DFT results

An O-for-N substitution (O_N) (site 6 of 7) in Cr3 Hf1 N7 Ti3 (space group I4mm, no. 107) (O doping level: 7.14%) was studied in DFT-HSE06 (remark: not the ground state), where its M_tot per cell equals 17.12 μ_B and its maximum site-projected spin moment equals 2.877 μ_B.